Calculated properties

With PBEsol, we obtain for KH2N (P21/m) a calculated E_gap of 2.2 eV.